compound  symmetry  system  theory  remark  E_form [eV]
PtNi3Si4  #38  neutral O interstitial defect, relative to the pure elements, supercell of 32 atoms  DFT-LDA  doubtful: it includes the strain energy of another functional's geometry  -1.40
TaRu3  #221  neutral Ru vacancy defect, 32-atom host supercell, Ta-rich regime  MACE-MPA-0 (machine-learned potential)  -  2.15
Al6P5N  #157  neutral Al vacancy defect (site 3 of 3), relative to the pure elements, supercell of 36 atoms  GGA-PBEsol  -  4.37
CuAl2S4  -  neutral Cu vacancy in a sheet, 28-atom cell, from the pure elements  GGA-PBEsol  doubtful: a reported test of magnetic order or of stability may not show what is said of it  -0.03
SiC  #156  neutral O interstitial defect, relative to the pure elements, supercell of 40 atoms  SevenNet-0+D3(BJ) (machine-learned potential)  -  0.50
GeTiO4  #216  neutral Ti antisite on the Ge site, relative to the pure elements, supercell of 24 atoms  SevenNet-l3i5 (machine-learned potential)  -  -4.35
rock-salt ZrC  Fm-3m  neutral C vacancy, 32-atom cell, C-rich  GGA-PBE  -  1.12
Ga3V3N8  #6  neutral H interstitial defect, relative to the pure elements, supercell of 28 atoms  GGA-PBEsol  -  -0.61
LuInAsCl  -  neutral As antisite on the In site in a sheet, relative to the pure elements, supercell of 36 atoms  GGA-PBEsol  -  1.26
GeSiO4  #20  neutral Si antisite on the Ge site, relative to the pure elements, supercell of 24 atoms  r2SCAN meta-GGA  doubtful  -3.88
Li15Si4  #220  neutral Si interstitial, 38-atom host supercell, Li-rich regime  PET-OMat-S (machine-learned potential)  -  1.37
hexagonal RbMgF3  #194  neutral Rb vacancy defect (site 1 of 2), relative to the pure elements, supercell of 30 atoms  GGA-PBE  doubtful: it includes the strain energy of another functional's geometry  6.22